[transition-state theory on rev-vdW-DF2//r2SCAN+rVV10] clean Ru(0001), (2,4-dimethylpentadienyl)(ethylcyclopentadienyl)ruthenium adsorbed on a full inhibitor layer of aniline (bound by aniline → C6H6N* + ½ H2; 1.9 per nm²), less one molecule per cell,, 1.57 nm² periodic slab model (remark: not checked against measurements; with estimated vibrations): molecular desorption activation energy from the local Arrhenius slope at 250 °C = 1.19 eV, log10 k_des (k_des in s⁻¹) for desorption of the intact molecule at 150 °C = 3.8, log10 k_des (k_des in s⁻¹) for desorption of the intact molecule at 250 °C = 6.5, log10 k_des (k_des in s⁻¹) for desorption of the intact molecule at 350 °C = 8.3
[transition-state theory on r2SCAN+rVV10] amorphous Si3N4 surface with 4.3 NH2 nm⁻² and 4.3 NH nm⁻², WF6 adsorbed, 1.16 nm² periodic slab model (remark: not checked against measurements; one patch of a glass that a learned potential made; the adsorbed molecule has a nearly broken bond; the slab has a lower form): molecular desorption activation energy from the local Arrhenius slope at 250 °C = 1.24 eV, log10 A (s⁻¹), molecular desorption, 250 °C = 19.0, log10 k_des (k_des in s⁻¹) for desorption of the intact molecule at 150 °C = 4.2, log10 k_des (k_des in s⁻¹) for desorption of the intact molecule at 250 °C = 7.1, log10 k_des (k_des in s⁻¹) for desorption of the intact molecule at 350 °C = 9.0, log10 k_des (k_des in s⁻¹) for desorption of the intact molecule at 450 °C = 10.3
[transition-state theory on optB88-vdW//r2SCAN+rVV10] clean Mo(110), MoCl5 adsorbed on a full inhibitor layer of pinacolborane (bound by HBpin → BC6H12O2* + ½ H2; 2.6 per nm²), 1.54 nm² periodic slab model (remark: not checked against measurements; each molecule is taken to wait as the bound ion; the adsorbed precursor is ionized, so this holds only at about one per cell; with estimated vibrations): molecular desorption activation energy from the local Arrhenius slope at 400 °C = 1.90 eV, log10 k_des (k_des in s⁻¹) for desorption of the intact molecule at 250 °C = -1.5, log10 k_des (k_des in s⁻¹) for desorption of the intact molecule at 400 °C = 2.6, log10 k_des (k_des in s⁻¹) for desorption of the intact molecule at 550 °C = 5.2
[transition-state theory on r2SCAN+rVV10] bare C54-phase TiSi2(001), MoCl5 adsorbed on a full inhibitor layer of aniline (bound by aniline → C6H6N* + H*; 4.5 per nm²), 1.57 nm² periodic slab model (remark: not checked against measurements; the adsorbed precursor is ionized, so this holds only at about one per cell; the slab has a lower form; with estimated vibrations): molecular desorption activation energy from the local Arrhenius slope at 400 °C = 0.77 eV, log10 A (s⁻¹), molecular desorption, 400 °C = 16.8, log10 k_des (k_des in s⁻¹) for desorption of the intact molecule at 250 °C = 9.4, log10 k_des (k_des in s⁻¹) for desorption of the intact molecule at 400 °C = 11.1, log10 k_des (k_des in s⁻¹) for desorption of the intact molecule at 550 °C = 12.1
[transition-state theory on HSE06-D3(BJ)//r2SCAN+rVV10] a-Ta2O5 with an OH site density of 4.7 sites/nm², HfCl4 adsorbed on a full inhibitor layer of acetic acid (bound by AcOH + OH* → C2H3O2* + H2O; 3.9 per nm²), 1.27 nm² periodic slab model (remark: not checked against measurements; one patch of a glass that a learned potential made; the slab has a lower form; with estimated vibrations): molecular desorption activation energy from the local Arrhenius slope at 250 °C = 1.98 eV, log10 k_des (k_des in s⁻¹) for desorption of the intact molecule at 150 °C = -6.5, log10 k_des (k_des in s⁻¹) for desorption of the intact molecule at 250 °C = -2.0, log10 k_des (k_des in s⁻¹) for desorption of the intact molecule at 350 °C = 1.1
[transition-state theory on HSE06-D3(BJ)//r2SCAN+rVV10] Cu2O(100) with 5.6 bridging OH per nm² (a model of copper's native oxide), bis(cyclopentadienyl)ruthenium adsorbed, 1.43 nm² cell (remark: not checked against measurements): molecular desorption activation energy from the local Arrhenius slope at 250 °C = 0.83 eV, log10 k_des (k_des in s⁻¹) for desorption of the intact molecule at 150 °C = 6.4, log10 k_des (k_des in s⁻¹) for desorption of the intact molecule at 250 °C = 8.3, log10 k_des (k_des in s⁻¹) for desorption of the intact molecule at 350 °C = 9.6, log10 k_des (k_des in s⁻¹) for desorption of the intact molecule at 450 °C = 10.5
[transition-state theory on HSE06-D3(BJ)//r2SCAN+rVV10] amorphous HfO2 with 6.7 OH per nm², HfCl4 adsorbed, 1.19 nm² cell (remark: not checked against measurements; one patch of a glass that a learned potential made): molecular desorption activation energy from the local Arrhenius slope at 250 °C = 2.91 eV, log10 k_des (k_des in s⁻¹) for desorption of the intact molecule at 150 °C = -17.2, log10 k_des (k_des in s⁻¹) for desorption of the intact molecule at 250 °C = -10.5, log10 k_des (k_des in s⁻¹) for desorption of the intact molecule at 350 °C = -6.0, log10 k_des (k_des in s⁻¹) for desorption of the intact molecule at 450 °C = -2.8
[transition-state theory on optB88-vdW//r2SCAN+rVV10] clean TiN (100) facet, trimethylaluminium adsorbed, 1.16 nm² periodic slab model (remark: not checked against measurements): molecular desorption activation energy from the local Arrhenius slope at 250 °C = 1.80 eV, log10 k_des (k_des in s⁻¹) for desorption of the intact molecule at 150 °C = -2.1, log10 k_des (k_des in s⁻¹) for desorption of the intact molecule at 250 °C = 2.0, log10 k_des (k_des in s⁻¹) for desorption of the intact molecule at 350 °C = 4.8, log10 k_des (k_des in s⁻¹) for desorption of the intact molecule at 450 °C = 6.8
[transition-state theory on r2SCAN+rVV10] a-SiO2 with an OH site density of 4.1 sites/nm², MoO2Cl2 adsorbed on a full inhibitor layer of benzotriazole (bound by benzotriazole + OH* → C6H4N3* + H2O; 2.1 per nm²), less one molecule per cell,, 1.45 nm² periodic slab model (remark: not checked against measurements; a better pose may have been missed; one patch of a glass that a learned potential made; the reference layer relaxed to a lower form; the slab has a lower form; with estimated vibrations): molecular desorption activation energy from the local Arrhenius slope at 400 °C = 0.85 eV, log10 A (s⁻¹), molecular desorption, 400 °C = 17.5, log10 k_des (k_des in s⁻¹) for desorption of the intact molecule at 250 °C = 9.3, log10 k_des (k_des in s⁻¹) for desorption of the intact molecule at 400 °C = 11.1, log10 k_des (k_des in s⁻¹) for desorption of the intact molecule at 550 °C = 12.3
[transition-state theory on optB88-vdW//r2SCAN+rVV10] a-Al2O3 with an OH site density of 7.2 sites/nm², isopropoxodimethylaluminium adsorbed, 1.11 nm² periodic slab model (remark: not checked against measurements; includes a surface proton's move; one patch of a glass that a learned potential made; the slab has a lower form): molecular desorption activation energy from the local Arrhenius slope at 250 °C = 2.43 eV, log10 k_des (k_des in s⁻¹) for desorption of the intact molecule at 150 °C = -7.8, log10 k_des (k_des in s⁻¹) for desorption of the intact molecule at 250 °C = -2.2, log10 k_des (k_des in s⁻¹) for desorption of the intact molecule at 350 °C = 1.5, log10 k_des (k_des in s⁻¹) for desorption of the intact molecule at 450 °C = 4.2
[transition-state theory on optB88-vdW//r2SCAN+rVV10] bare W(110), Mo(CO)6 adsorbed on a full inhibitor layer of thiophene (bound by thiophene → C4H4S*; 2.7 per nm²), 1.48 nm² cell (remark: not checked against measurements; with estimated vibrations): molecular desorption activation energy from the local Arrhenius slope at 250 °C = 0.59 eV, log10 k_des (k_des in s⁻¹) for desorption of the intact molecule at 150 °C = 9.4, log10 k_des (k_des in s⁻¹) for desorption of the intact molecule at 250 °C = 10.8, log10 k_des (k_des in s⁻¹) for desorption of the intact molecule at 350 °C = 11.7
[transition-state theory on rev-vdW-DF2//r2SCAN+rVV10] amorphous TiO2 with 4.1 OH per nm², TiCl4 adsorbed on a full inhibitor layer of aniline (bound by aniline + OH* → C6H6N* + H2O; 2.7 per nm²), 1.46 nm² cell (remark: not checked against measurements; one patch of a glass that a learned potential made; with estimated vibrations): molecular desorption activation energy from the local Arrhenius slope at 250 °C = 1.53 eV, log10 k_des (k_des in s⁻¹) for desorption of the intact molecule at 150 °C = -1.9, log10 k_des (k_des in s⁻¹) for desorption of the intact molecule at 250 °C = 1.6, log10 k_des (k_des in s⁻¹) for desorption of the intact molecule at 350 °C = 4.0
[transition-state theory on r2SCAN+rVV10] bare Cu(111), tricarbonyl(trimethylenemethane)ruthenium adsorbed on a full inhibitor layer of 2,2,6,6-tetramethyl-3,5-heptanedione (enol) (bound by Hthd → C11H19O2* + ½ H2; 1.3 per nm²), 1.48 nm² cell (remark: not checked against measurements; the inhibitors move aside, over an unknown barrier; with estimated vibrations): molecular desorption activation energy from the local Arrhenius slope at 250 °C = 0.64 eV, log10 A (s⁻¹), molecular desorption, 250 °C = 17.1, log10 k_des (k_des in s⁻¹) for desorption of the intact molecule at 150 °C = 9.4, log10 k_des (k_des in s⁻¹) for desorption of the intact molecule at 250 °C = 10.9, log10 k_des (k_des in s⁻¹) for desorption of the intact molecule at 350 °C = 11.9
[transition-state theory on ωB97M-V//r2SCAN+rVV10] m-ZrO2(-111) hydroxylated with 4.5 bridging OH nm⁻², tetrakis(dimethylamido)hafnium adsorbed on a full inhibitor layer of butanal (bound by butanal + H* → C4H9O*; 3.0 per nm²), 1.33 nm² periodic slab model (remark: not checked against measurements; with estimated vibrations): molecular desorption activation energy from the local Arrhenius slope at 250 °C = 0.80 eV, log10 k_des (k_des in s⁻¹) for desorption of the intact molecule at 150 °C = 9.5, log10 k_des (k_des in s⁻¹) for desorption of the intact molecule at 250 °C = 11.3, log10 k_des (k_des in s⁻¹) for desorption of the intact molecule at 350 °C = 12.6
[transition-state theory on r2SCAN+rVV10] clean Pt(111), HfCl4 adsorbed on a full inhibitor layer of (dimethylamino)trimethylsilane (bound by SiMe3(NMe2) → SiC5H14N* + ½ H2; 1.8 per nm²), less one molecule per cell,, 1.67 nm² periodic slab model (remark: not checked against measurements; with estimated vibrations): molecular desorption activation energy from the local Arrhenius slope at 250 °C = 2.52 eV, log10 A (s⁻¹), molecular desorption, 250 °C = 17.2, log10 k_des (k_des in s⁻¹) for desorption of the intact molecule at 150 °C = -12.8, log10 k_des (k_des in s⁻¹) for desorption of the intact molecule at 250 °C = -7.1, log10 k_des (k_des in s⁻¹) for desorption of the intact molecule at 350 °C = -3.2